compound; case; functional; remark; XPS binding-energy shift of Si 2p from the same atom's defect-free value [eV]
SiO2/Si(111) interface; "Si atom (bonded to 1 H at 1.50 Å and 4 O at 1.65 to 1.78 Å; bonded to the added H; 5.1 Å into the amorphous SiO2 from the interface) at interstitial H (charge -1; 6.0 Å into the amorphous SiO2 from the interface) in a stack"; HSE06 ΔSCF; "atoms' shifts narrowly missed their lab check; one small model of the interface; the frozen core made Si's shifts 12% too large in test molecules"; -2.00